* the transition state of the gas-phase protolysis Ti(CH3)2Cp2 + N2H4 → Ti(NH2NH)(CH3)Cp2 + CH4, singlet path: ωB97X-D3(BJ) r(H–C) for the bond being formed 1.45 Å, MBO of the forming H–C bond 0.53
* the transition state of the gas-phase protolysis Ir(CH2CHCHCH2)Cp + HCOOH → Ir(CH2CHCHCH2)(HCOO) + CpH, singlet path: ωB97X-D3(BJ) r(H–C) for the bond being formed 1.40 Å, MBO of the forming H–C bond 0.46
* transition state for the gas-phase protolysis reaction SiClF2CH3 + HF → SiClF3 + CH4, singlet path: ωB97X-D3(BJ) r(H–C) for the bond being formed 1.33 Å, MBO of the forming H–C bond 0.43
* transition state for the gas-phase protolysis reaction Pt(CH2CHCH2)2 + CH3SH → Pt(CH2CHCH2)(CH3S) + CH3CHCH2, singlet path: ωB97X-D3(BJ) r(H–C) for the bond being formed 1.43 Å, MBO of the forming H–C bond 0.44
* transition state of the gas-phase protolysis Pt(CH3)2CpCl + HCl → Pt(CH3)CpCl2 + CH4, singlet path, step 2 of 2: ωB97X-D3(BJ) H-C internuclear distance for the bond formed in going from reactants to products 1.12 Å, H-C Mayer bond order (bond formed by the reaction) 0.81
* the gas-phase reaction Ru(cyclo[CHCHCHCHN])(EtCp) + Si(NH2)4 → Ru(cyclo[CHCHCHCHN])(NHSi(NH2)3) + EtCpH, second reactant: a molecular model of an amino group; surface modeled: silicon nitride; EtCpH: 1-ethylcyclopentadiene: ωB97X-D3(BJ) length of the newly formed H–C bond in the second product 1.11 Å, H–C Mayer bond order in the second product (new bond) 0.92
* product complex of the gas-phase protolysis Cu(P(CH3)3)Cp + HCOOH → Cu(P(CH3)3)(HCOO) + CpH, singlet: ωB97X-D3(BJ) H-C internuclear distance for the bond formed in going from reactants to products 1.10 Å, H-C Mayer bond order (bond formed by the reaction) 0.91
* the transition state of the gas-phase protolysis Ru(MeCp)2 + CH3OH → Ru(CH3O)(MeCp) + MeCpH, singlet path; MeCpH: 1-methylcyclopentadiene: ωB97X-D3(BJ) r(H–C) for the bond being formed 1.28 Å, MBO of the forming H–C bond 0.61
* initial complex formed between Al(CH3)2Cl and CH3SH in the gas phase before protolytic cleavage to Al(CH3S)(CH3)Cl and CH4, singlet: ωB97X-D3(BJ) H-C internuclear distance for the bond formed in going from reactants to products 3.56 Å, H-C Mayer bond order (bond formed by the reaction) 0.00
* the reactant complex of the gas-phase protolysis Al(C2H5)2(CH3O) + CH3OH → Al(C2H5)(CH3O)2 + C2H6, singlet: ωB97X-D3(BJ) H-C internuclear distance for the bond formed in going from reactants to products 3.57 Å, H-C Mayer bond order (bond formed by the reaction) 0.00
* transition state for the gas-phase protolysis reaction Ta(CH3)(OH)2Cl2 + H2O → Ta(OH)3Cl2 + CH4, singlet path: ωB97X-D3(BJ) r(H–C) for the bond being formed 1.42 Å, MBO of the forming H–C bond 0.39
* the transition state of the gas-phase protolysis Si(CH3)3(N(CH3)2) + CH3C(O)OH → Si(CH3)2(N(CH3)2)(OC(CH3)(O)) + CH4, singlet path: ωB97X-D3(BJ) r(H–C) for the bond being formed 1.33 Å, MBO of the forming H–C bond 0.49